formula & system & theory & remark & Ir-O distance in the transition state (breaking bond) [Å] & magnitude of the transition state's imaginary frequency (rigid slab) [cm-1] & net Bader charge on the adsorbate in the transition state [e] & zero-point correction to the forward barrier [eV] \\
\hline
Ir(acac)(CO)* → Ir(CO)* + acac* on Ir(100) & acac: acetylacetonate & rev-vdW-DF2 & the saddle is mainly another motion than the bond's breaking & 2.41 & 50 & -0.40 & -0.02 \\